Compound  Case  Functional  Remark  ⁷¹Ga QCC (C_Q) [MHz]
a-InGaZnO₄ model prepared by cooling at 270 K/ps  Ga atom (bonded to 5 O at 1.86 to 2.08 Å), sample 1, generated by quenching, no defect introduced  r²SCAN with semicore states  such values missed their lab check; a learned potential made the glass  18.2